Hf6ZnSn2, (10-10)-cut slab, thickness: approx. 13 Å, indexing: ordered cell / HSEsol (remark: doubtful: the average over energy may be far from the value at the Fermi level itself, and can even change the other way) / density of electronic states g(E) within roughly 0.2 eV on either side of the Fermi level 0.682 states/eV per atom
TaNbCSe2 in P3m1, 2D form, 2L / MS-B86bl (remark: doubtful) / density of electronic states g(E) within roughly 0.2 eV on either side of the Fermi level 0.222 states/eV per atom
IrAl3 in P63/mmc / HSE06 / density of electronic states g(E) within roughly 0.2 eV on either side of the Fermi level 0.184 states/eV per atom
IrIn3 in Cmcm, (001) facet, 8.7 Å thick film / r2SCAN / density of electronic states g(E) within roughly 0.2 eV on either side of the Fermi level 0.451 states/eV per atom
Pd6CuAl2 in Fmmm / LDA / density of electronic states g(E) within roughly 0.2 eV on either side of the Fermi level 0.344 states/eV per atom
LaYS2 in R-3m, (11-20) facet, 7.9 Å thick film / PBEsol / density of electronic states g(E) within roughly 0.2 eV on either side of the Fermi level 0.600 states/eV per atom
BaAg4Sb2 in P42/mnm, (100) facet, 8.5 Å thick film / vdW-DF3-opt2 / density of electronic states g(E) within roughly 0.2 eV on either side of the Fermi level 0.239 states/eV per atom
CaPdAgSi2, (100)-cut slab, ca. 10 Å thick / HSE06 / density of electronic states g(E) within roughly 0.2 eV on either side of the Fermi level 0.401 states/eV per atom
MoCo3 in Pmmn, (100) facet, 6.0 Å thick film / r2SCAN (remark: doubtful) / density of electronic states g(E) within roughly 0.2 eV on either side of the Fermi level 0.896 states/eV per atom / spin polarisation near the Fermi level -17.91 % / maximum local spin moment 1.450 μ_B
TiAgAl2 in P4mm, (110) facet, 10.5 Å thick film / MS-B86bl / density of electronic states g(E) within roughly 0.2 eV on either side of the Fermi level 0.582 states/eV per atom
InSnSb in P3m1, (11-20) facet, 10.7 Å thick film / HSE06 / density of electronic states g(E) within roughly 0.2 eV on either side of the Fermi level 0.351 states/eV per atom
VPt4Pd2 in C2/m, (110) facet, 10.5 Å thick film / r2SCAN / density of electronic states g(E) within roughly 0.2 eV on either side of the Fermi level 0.817 states/eV per atom